DFT results

Cu₂GaAl [C2/m] | r2SCAN | average of the 12 shortest interatomic distances from the Cu site 2.668 angstrom
CuAl3 [P21/m] | r2SCAN | average of the 12 shortest interatomic distances from the Cu site 2.701 angstrom
IrCuAl₄ [C2/m] | r2SCAN | average of the 12 shortest interatomic distances from the Cu site 2.708 angstrom
Au₄CuIn [C2/m] | r2SCAN | average of the 12 shortest interatomic distances from the Cu site 2.889 angstrom
Cu₂Al [C2/m] | r2SCAN | average of the 12 shortest interatomic distances from the Cu site 2.608 angstrom